Computed values

Calculations on the dissociative attachment of a free electron to CF3CH2CF3 (gas phase, products CF3CH2CF2⁻ and F) (parent molecule: 1,1,1,3,3,3-hexafluoropropane) with ωB97M-V//ωB97X-D3(BJ) (remark: not checked against measurements) yield a thermochemical threshold energy at 0 K of 3.99 eV.
Calculations on the gas-phase dissociative ionization e⁻ + TiCpH3 → TiH3 + Cp⁺ + 2 e⁻ with r2SCAN-D4//ωB97X-D3(BJ) (remark: not checked against measurements) yield a thermochemical threshold energy at 0 K of 12.17 eV.
With ωB97M-V//ωB97X-D3(BJ), we obtain for the gas-phase dissociative ionization e⁻ + HfCpMe → HfMe + Cp⁺ + 2 e⁻ (remark: not checked against measurements; spin-contaminated) a thermochemical threshold energy at 0 K of 12.68 eV.
With ωB97M-V//ωB97X-D3(BJ), we obtain for the gas-phase electron-impact dissociative ionization SeO2Cl2 + e⁻ → O⁺ + SeOCl2 + 2e⁻ (remark: not checked against measurements) a thermochemical threshold energy at 0 K of 15.92 eV.
Calculations on the gas-phase electron-impact dissociative ionization MoSCl + e⁻ → Cl⁺ + MoS + 2e⁻ with B2GP-PLYP-D3(BJ)//ωB97X-D3(BJ) (remark: not checked against measurements) yield a thermochemical threshold energy at 0 K of 17.46 eV.
With B2GP-PLYP-D3(BJ)//ωB97X-D3(BJ), we obtain for the dissociative attachment of a free electron to TaH2F (gas phase, products TaHF⁻ and H) (remark: not checked against measurements; spin-contaminated) a thermochemical threshold energy at 0 K of 2.21 eV.
Calculations on the gas-phase electron-impact dissociative ionization CH3Br + e⁻ → Br⁺ + CH3 + 2e⁻ with PBE0-D3(BJ)//ωB97X-D3(BJ) yield a thermochemical threshold energy at 0 K of 14.69 eV.
Calculations on the gas-phase DI channel e⁻ + IrOCl → 2e⁻ + IrO⁺ + Cl with B2GP-PLYP-D3(BJ)//ωB97X-D3(BJ) (remark: not checked against measurements) yield a thermochemical threshold energy at 0 K of 13.72 eV.
With PBE0-D3(BJ)//ωB97X-D3(BJ), we obtain for the dissociative attachment of a free electron to ZrCl(OH) (gas phase, products Zr(OH)⁻ and Cl) (remark: not checked against measurements; a ground state's spin is unsure) a thermochemical threshold energy at 0 K of 4.73 eV.
With B2GP-PLYP-D3(BJ)//ωB97X-D3(BJ), we obtain for the gas-phase electron-impact dissociative ionization ClO3F + e⁻ → ClO2F⁺ (weakly bound complex) + O + 2e⁻ (remark: not checked against measurements) a thermochemical threshold energy at 0 K of 14.30 eV.
Calculations on the gas-phase ion-pair formation e⁻ + TiF3(NH3) → TiF2(NH3)⁺ + F⁻ + e⁻ with B2GP-PLYP-D3(BJ)//ωB97X-D3(BJ) (remark: not checked against measurements) yield a thermochemical threshold energy at 0 K of 9.21 eV.
Calculations on the reaction TaCl5(CO)(g) + e⁻ → TaCl5⁻(g) + CO(g) with r2SCAN-D4//ωB97X-D3(BJ) (remark: not checked against measurements) yield a thermochemical threshold energy at 0 K of -1.89 eV.
With ωB97M-V//ωB97X-D3(BJ), we obtain for the ionizing electron–HOCH2CH2OH collision producing CH2CH2OH + OH⁺ + 2e in the gas phase (parent molecule: ethylene glycol) a thermochemical threshold energy at 0 K of 17.03 eV.
Calculations on the gas-phase dissociative ionization e⁻ + RhCp(CO)(OH2) → RhCp(CO) + H2O⁺ + 2 e⁻ with B2GP-PLYP-D3(BJ)//ωB97X-D3(BJ) (remark: not checked against measurements; a ground state's spin is unsure) yield a thermochemical threshold energy at 0 K of 13.27 eV.
With PBE0-D3(BJ)//ωB97X-D3(BJ), we obtain for the gas-phase dissociative ionization e⁻ + CdMe2 → CdMe⁺ + CH3 + 2 e⁻ (remark: not checked against measurements) a thermochemical threshold energy at 0 K of 9.65 eV.
Calculations on the gas-phase dissociative ionization e⁻ + Ta(NtBu)(OH)2 → Ta(NtBu)(OH) + OH⁺ + 2 e⁻ with PBE0-D3(BJ)//ωB97X-D3(BJ) (remark: not checked against measurements) yield a thermochemical threshold energy at 0 K of 18.39 eV.
With r2SCAN-D4//ωB97X-D3(BJ), we obtain for the gas-phase electron-impact dissociative ionization TeOF4 + e⁻ → F⁺ + TeOF3 + 2e⁻ (remark: not checked against measurements) a thermochemical threshold energy at 0 K of 20.66 eV.
Calculations on the gas-phase dissociative electron attachment e⁻ + MoCp(CO)2 → MoCp(CO)⁻ + CO with ωB97M-V//ωB97X-D3(BJ) (remark: not checked against measurements; a ground state's spin is unsure) yield a thermochemical threshold energy at 0 K of 1.17 eV.
With CCSD(T)//ωB97X-D3(BJ), we obtain for the gas-phase ion-pair formation e⁻ + SiMeBr → SiMe⁺ + Br⁻ + e⁻ (remark: not checked against measurements) a thermochemical threshold energy at 0 K of 7.56 eV.
Calculations on the gas-phase ion-pair formation e⁻ + TiCp(OMe) → TiCp⁺ + OCH3⁻ + e⁻ with ωB97M-V//ωB97X-D3(BJ) (remark: not checked against measurements) yield a thermochemical threshold energy at 0 K of 8.93 eV.
Calculations on dissociative electron attachment to gas-phase PHCl2 yielding Cl⁻ and PHCl with B2GP-PLYP-D3(BJ)//ωB97X-D3(BJ) (remark: not checked against measurements) yield a thermochemical threshold energy at 0 K of -0.28 eV.
With PBE0-D3(BJ)//ωB97X-D3(BJ), we obtain for the gas-phase dissociative electron attachment e⁻ + WEtCl5 → WEtCl4 + Cl⁻ (remark: not checked against measurements) a thermochemical threshold energy at 0 K of -1.54 eV.
Calculations on the gas-phase DI channel e⁻ + SeO(OH)2 → 2e⁻ + Se(OH)2⁺ + O with r2SCAN-D4//ωB97X-D3(BJ) (remark: not checked against measurements) yield a thermochemical threshold energy at 0 K of 12.90 eV.
Calculations on the gas-phase electron-impact dissociative ionization AlBr2I + e⁻ → Br⁺ + AlBrI + 2e⁻ with B2GP-PLYP-D3(BJ)//ωB97X-D3(BJ) (remark: not checked against measurements) yield a thermochemical threshold energy at 0 K of 15.77 eV.
Calculations on dissociative electron attachment to gas-phase FeF2(CO)2 yielding F⁻ and FeF(CO)2 with ωB97M-V//ωB97X-D3(BJ) (remark: not checked against measurements; a ground state's spin is unsure) yield a thermochemical threshold energy at 0 K of 1.37 eV.
Calculations on the gas-phase dissociative electron attachment e⁻ + SiEt2 → SiEt + C2H5⁻ with B2GP-PLYP-D3(BJ)//ωB97X-D3(BJ) (remark: not checked against measurements) yield a thermochemical threshold energy at 0 K of 3.23 eV.
Calculations on the gas-phase dissociative ionization e⁻ + SbCl3(PH3) → SbCl2(PH3) + Cl⁺ + 2 e⁻ with B2GP-PLYP-D3(BJ)//ωB97X-D3(BJ) (remark: not checked against measurements) yield a thermochemical threshold energy at 0 K of 16.24 eV.
With r2SCAN-D4//ωB97X-D3(BJ), we obtain for the gas-phase dissociative ionization e⁻ + InMe(dmae) → InMe⁺ + dmae + 2 e⁻ (dmae: 2-dimethylaminoethoxo) (remark: not checked against measurements) a thermochemical threshold energy at 0 K of 9.51 eV.
With ωB97M-V//ωB97X-D3(BJ), we obtain for the gas-phase dissociative electron attachment e⁻ + Et2S → CH3CH2S⁻ + C2H5 (parent molecule: diethyl sulfide) (remark: not checked against measurements) a thermochemical threshold energy at 0 K of 1.17 eV.
Calculations on the gas-phase dissociative electron attachment e⁻ + SnMe2(OH)2 → SnMe(OH)2 + CH3⁻ with r2SCAN-D4//ωB97X-D3(BJ) (remark: not checked against measurements) yield a thermochemical threshold energy at 0 K of 2.70 eV.
With B2GP-PLYP-D3(BJ)//ωB97X-D3(BJ), we obtain for the NO⁻ + Fe(CO)2(NO) fragmentation channel in DEA to gaseous Fe(CO)2(NO)2 (remark: not checked against measurements) a thermochemical threshold energy at 0 K of 1.35 eV.
Calculations on the gas-phase ion-pair formation e⁻ + MoCl4(OEt) → MoCl3(OEt)⁺ + Cl⁻ + e⁻ with PBE0-D3(BJ)//ωB97X-D3(BJ) (remark: not checked against measurements) yield a thermochemical threshold energy at 0 K of 6.80 eV.